{"compound": "Cs2O12Pu3Tl", "space_group": "C2/m, monoclinic", "method": "r²SCAN", "net magnetization [Bohr magnetons per atom]": 0.28}
{"compound": "Mn3NbTi2", "space_group": "P4/mmm, tetragonal", "method": "r²SCAN", "net magnetization [Bohr magnetons per atom]": 0.32}
{"compound": "RhVSe4", "space_group": "P-1", "method": "r²SCAN+rVV10", "net magnetization [Bohr magnetons per atom]": 0.13}
{"compound": "B6Gd2Re", "space_group": "Pbam, orthorhombic", "method": "r²SCAN", "net magnetization [Bohr magnetons per atom]": 1.54}
{"compound": "AcO6PuTl2", "space_group": "C2/m, monoclinic", "method": "r²SCAN+U", "net magnetization [Bohr magnetons per atom]": 0.00}
{"compound": "O4PdTe", "space_group": "Pbcn, orthorhombic", "method": "r²SCAN", "net magnetization [Bohr magnetons per atom]": 0.00}
{"compound": "I6LiRb2V", "space_group": "C2/m, monoclinic", "method": "r²SCAN+U+rVV10", "net magnetization [Bohr magnetons per atom]": 0.00}
{"compound": "TiWFe4", "space_group": "F-43m", "method": "r²SCAN", "net magnetization [Bohr magnetons per atom]": 1.49}